Within DFT-r2SCAN, Hf3NiPt2GaAl2 in Amm2 is found to have an average Bader volume of Hf of 13.5 Å^3, an average Bader volume of Ni of 21.8 Å^3, an average Bader volume of Pt of 27.3 Å^3, an average Bader volume of Ga of 16.0 Å^3 and an average Bader volume of Al of 8.7 Å^3.
Within DFT-r2SCAN, Au3Na2P2Rb in R-3m is found to have an n-type DOS effective mass of 0.84 m0, an effective density of states for electrons at T = 300 K of 1.9e+19 cm⁻³, a spacing of the two lowest CBs of 1.34 eV, an effective mass of holes of 0.34 m0, a density of states effective mass of holes of 0.74 m0 and a 300 K effective density of valence-band states N_V of 1.6e+19 cm⁻³.
HfNiPdIn in F-43m was studied in DFT-r2SCAN, where its plasma frequency ω_p equals 4.53 eV, its root mean square (RMS) electron velocity on the Fermi surface equals 4.58 ×10⁵ m/s and its λ × ρ_0 equals 11.4 ×10⁻¹⁶ Ω m².
Within DFT-r2SCAN, Cu2NTi4 in Fd-3m is found to have an average Bader volume of Ti of 11.2 Å^3, an average Bader volume of Cu of 18.1 Å^3 and an average Bader volume of N of 11.8 Å^3.